C_O point defect close to the interface of amorphous SiO$_{2}$ on amorphous InGaZnO$_{4}$, 1.7 Å from interface 1 on the amorphous InGaZnO$_{4}$ side by HISS (remark: one site in one model; a metastable level in HSE06; includes a wider rearrangement of the stack; an unsure charge correction; the same calculation in HSE06 missed its lab check) => ε(+5/+4) − E$_{VBM}$, a-InGaZnO$_{4}$ 1.59 eV
N_O point defect close to the interface of amorphous Al$_{2}$O$_{3}$ on amorphous InGaZnO$_{4}$, 0.2 Å from interface 1 on the amorphous InGaZnO$_{4}$ side by TASK (remark: one site in one model; one charge is only metastable; the glass itself may hold the carrier; includes a wider rearrangement of the stack; an unsure charge correction; its depth differs with its charge; the same calculation in HSE06 missed its lab check) => ε(+7/+5) − E$_{VBM}$, a-InGaZnO$_{4}$ -0.99 eV